Simulation summary

compound; symmetry; case; theory; remark; result
CsSrBiBr6; P312, no. 149; (11-20) slab, 15.3 Å slab; HISS; doubtful: it includes the strain energy of another functional's geometry; surface energy per unit area 0.17 J/m2
HfZr4TiSi4; P4/m, no. 83; Ti_Zr×, 30-atom supercell, referenced to the pure elements; r2SCAN; -; defect formation energy 0.54 eV
RbNaMg2Bi2; P4mm, no. 99; Be_Mg, 1 out of 8; PBEsol0; -; "calculated width of the largest electronic gap close to EF 1.172 eV; calculated occupied-unoccupied gap 1.172 eV"
TiSi7C8; Cm; -; PBEsol+DMFT; -; "maximum PM-phase persistent d-shell moment 0.040 μ_B; maximum instantaneous local moment of a d shell 1.438 μ_B"